When Sb3Sn4 (No. 166) is calculated with r2SCAN+rVV10, the E_form is -0.01 eV per atom.
When Pd13Be11Al2 (Cmmm) is calculated with DFT-r2SCAN, the E_form is -0.61 eV per atom.
We ran DFT-r2SCAN on N3O2Sc5 (No. 12) and found that its E_form is -2.67 eV per atom.
When Hf3NRe3 (No. 227) is calculated with DFT-r2SCAN, the E_form is -0.86 eV per atom.
We ran r2SCAN+U on BaBi2O4 (No. 12) and found that its E_form is -1.88 eV per atom.
When LiZn3Zr2 (No. 212) is calculated with DFT-r2SCAN, the E_form is -0.25 eV per atom.
We ran DFT-PBEsol on Si3Y5 (No. 140) and found that its E_form is -0.73 eV per atom.
We ran r2SCAN+rVV10 on bismuth monoxide (No. 12) and found that its E_form is -0.85 eV per atom. In the lab, BiO (phase not stated) shows a formation enthalpy of -208.6 kJ/mol (298 K).
We ran DFT-r2SCAN on Nb5Os2W (No. 152) and found that its E_form is -0.27 eV per atom.
When B10Hf7N2 (No. 187) is calculated with DFT-r2SCAN, the E_form is -1.24 eV per atom.
We ran DFT-r2SCAN on Cl8FGdLa23O31 (No. 8) and found that its E_form is -3.57 eV per atom.
When Li2S4Zn3 (No. 111) is calculated with DFT-r2SCAN, the E_form is -1.09 eV per atom.
When P3Sc4 (No. 166) is calculated with DFT-r2SCAN, the E_form is -1.43 eV per atom.
We ran DFT-r2SCAN on HgLaPt4 (No. 186) and found that its E_form is -0.74 eV per atom.
When AlBr2Cs2LiTe2 (No. 13) is calculated with r2SCAN+rVV10, the E_form is -1.44 eV per atom.
We ran DFT-r2SCAN on B4Mo2Ti (No. 71) and found that its E_form is -0.76 eV per atom.